compound	symmetry	system	functional	Curie temperature by the fit to orders [K]	experiment
RbCr5Se8	C2/m	-	r²SCAN fit to orders, Monte Carlo	155	-
lanthanum cobalt manganite	No. 148	transition: Curie	r²SCAN+U fit to orders, Monte Carlo	243	La2CoMnO6 (double perovskite, P21/c): Curie temperature 230 K
LaYNiMnO$_{6}$	No. 2	transition: Curie	r²SCAN fit to orders, Monte Carlo	160	-
orthorhombic PrMnO$_{3}$	-	-	r²SCAN+U fit to orders, Monte Carlo	431	Curie temperature 80 K (perovskite, off-stoichiometric, about 23% of Mn as Mn4+)